Compound	Space group	System	Functional	Remark	Result
ScIn3AlN5	R3m	-	DFT-HSE06	-	calculated smallest direct gap 1.488 eV; hole eff. mass (directional harmonic avg.) 0.575 m0
SbAs$_{5}$S$_{3}$Se$_{6}$	#8	uniaxial strain ε = -3% along [100]	rev-vdW-DF2	-	strain energy E$_{s}$ 5.980 meV atom⁻¹; longitudinal stress in uniaxial tension (+) or compression (−) -2.717 GPa
Ga$_{5}$AuCo$_{4}$	#123	-	LAK	-	N(E) within ~0.2 eV of E$_{F}$ 0.386 states/eV per atom; spin polarisation near the Fermi level 3.29 %; highest spin magnetic moment among all atomic sites 0.912 Bohr magnetons
Zr6RuIn2	P-62m	-	DFT-HSE06	-	ΔH$_{f}$ -0.37 eV/atom
AlAuPtSc	#216	-	DFT-HSE06	without LO-TO splitting	highest optical phonon frequency at Γ 261 cm-1
InCuSb	#107	-	TASK	-	N(E) within ~0.2 eV of E$_{F}$ 0.350 states/eV per atom; average Fermi velocity 10.54 10⁵ m/s
Hf$_{2}$Ba$_{3}$Se$_{7}$	#139	-	DFT-HSE06	-	ΔH$_{f}$ -1.91 eV/atom
SrRaSTe	#10	ordered Pm structure with 67% unlike-atom pairs	DFT-HSE06	-	E − E(R3m ordering) 37.22 meV atom⁻¹
Al$_{2}$Ag$_{6}$Ni$_{3}$Ir	#156	at the lattice parameters of IrNi$_{3}$Cu$_{6}$Al$_{2}$	DFT-r2SCAN	-	N(E) within ~0.4 eV of E$_{F}$ 0.402 states/eV per atom
Ca3PbSe4	P4/mmm	-	MACE-MPA-0 (machine-learned potential)	without LO-TO splitting	highest optical phonon frequency at Γ 188 cm-1
Cs$_{2}$H$_{2}$Te	#15	under biaxial strain of +2% in the (010) plane	DFT (LDA)	doubtful	hole eff. mass (directional harmonic avg.) 1.883 m0
CaC$_{2}$	#139	under biaxial strain of +4.5% in the (001) plane	DFT-PBEsol	-	calculated smallest direct gap 2.478 eV
Al$_{2}$Ga$_{2}$N$_{3}$P	#8	-	r2SCAN+rVV10	doubtful: the gap is so narrow that the bands may be crossed or inverted	calculated smallest direct gap 0.188 eV
FeIrSr	#74	-	DFT-PBEsol	-	longitudinal wave velocity of the polycrystalline aggregate 4.076 km s⁻¹; polycrystalline shear wave velocity 2.094 km s⁻¹; Debye temperature Θ$_{D}$ from the average sound velocity 267.0 K
NaZnAsO4	I-4	-	DFT-PBEsol	-	B$_{0}$ 33 GPa
C$_{24}$H$_{56}$BiI$_{9}$N$_{4}$	#2	uniaxial strain ε = -1.5% along [010]	r2SCAN+SOC	-	conduction-band effective mass 3.12 m0
CuNi$_{2}$Ti$_{3}$	#164	-	r2SCAN+rVV10	doubtful: it includes the strain energy of another functional's geometry	ΔH$_{f}$ -0.25 eV/atom
Ga$_{2}$Co$_{4}$TaMg	#123	-	MACE-MPA-0 (machine-learned potential)	-	lowest optical phonon frequency at Γ (imaginary shown as negative) 118.1 cm-1
Mo$_{2}$ZnMgN$_{4}$	#164	uniaxial strain ε = -3.6% along [0001]	PET-OMat-S (machine-learned potential)	-	volume 9.8 Å³/atom
NbZr$_{2}$Hf$_{2}$S$_{10}$	#156	-	MGGAC	-	N(E) within ~0.4 eV of E$_{F}$ 0.182 states/eV per atom
CoFe$_{2}$	#164	-	DFT-r2SCAN	-	volume 11.5 Å³/atom
CaMgTl2Al	I-4m2	-	DFT-r2SCAN	-	N(E) within ~0.2 eV of E$_{F}$ 0.236 states/eV per atom
Ni$_{3}$CoS$_{4}$	#215	-	PET-OMat-S (machine-learned potential)	-	volume 16.8 Å³/atom
MoVCrN$_{3}$	#156	at the lattice parameters of CrVZrN$_{3}$	DFT (LDA)	doubtful	N(E) within ~0.2 eV of E$_{F}$ 0.672 states/eV per atom; spin polarisation near the Fermi level -22.00 %; highest spin magnetic moment among all atomic sites 1.813 Bohr magnetons